Simulation summary

crystal & space group & system & functional & remark & result \\
\hline
Y$_{17}$FeMo$_{6}$O$_{36}$ & No. 1 & - & r²SCAN+U & - & ρ 5.36 g/cm³; formation energy with respect to competing phases 15 meV per atom \\
Ni$_{7}$Al$_{2}$O$_{10}$ & No. 51 & - & r²SCAN+U & - & K$_{0}$ 207 GPa \\
Ni$_{2}$VRe$_{2}$SbO$_{14}$ & No. 143 & - & r²SCAN+U+rVV10 & - & ρ 5.81 g/cm³; formation energy with respect to competing phases 73 meV per atom \\
AgGe20O36 & P-1 & - & r²SCAN & - & ρ 5.96 g/cm³; formation energy with respect to competing phases 43 meV per atom; E$_{coh}$ 4.88 eV per atom; DOS(E$_{F}$) 0.03 per eV per atom \\
Sc$_{4}$Se$_{3}$SCl$_{4}$(011) & No. 35 & - & r²SCAN+D4 & - & surface energy γ 0.3 J m-2 \\
Ba$_{2}$Sn$_{2}$Bi(010) & No. 65 & - & r²SCAN+rVV10 & - & workfunction 3.5 eV \\
Pd$_{5}$Au$_{3}$InSn & No. 12 & - & r²SCAN & - & net magnetic moment μ 0.0 Bohr magnetons per atom \\
AcHfPS$_{2}$ & No. 62 & - & rev-vdW-DF2 & - & ρ 7.02 g/cm³; formation energy with respect to competing phases 144 meV per atom \\
Fe$_{6}$Ga(21-37) & No. 166 & - & r²SCAN & - & workfunction 4.1 eV \\
Nb$_{2}$PSe$_{2}$ & No. 160 & - & r²SCAN & - & E$_{f}$ -1.0 eV per atom \\
Ca$_{2}$BeAl$_{2}$Si$_{3}$ & No. 156 & - & r²SCAN & - & modulus of elasticity in shear 48 GPa; E 116 GPa \\
Be2TeSe & R3m & interstitial H & r²SCAN, against HSE06's band edges & - & donor ionisation energy (E$_{C}$ − E$_{D}$) 1.98 eV; acceptor energy level E$_{A}$ measured from the top of the valence band 0.54 eV; deepest defect level measured from the nearest band edge 0.54 eV; defect formation energy of interstitial hydrogen in the +1 charge state for E$_{F}$ at the top of the valence band 1.69 eV \\
Sr$_{3}$NiCu$_{2}$ & No. 63 & - & r²SCAN & - & K$_{0}$ 29 GPa \\
GaAlTe$_{2}$ & No. 160 & - & HSE06+D3 & - & net magnetic moment μ 0.0 Bohr magnetons per atom \\
Y3FeO6 & Cmc21 & (221) surface & r²SCAN & may be polar & surface energy γ 1.2 J m-2 \\
Ti$_{3}$N$_{2}$F$_{2}$ & No. 166 & - & r²SCAN & - & atomic volume 11 Å^3/atom \\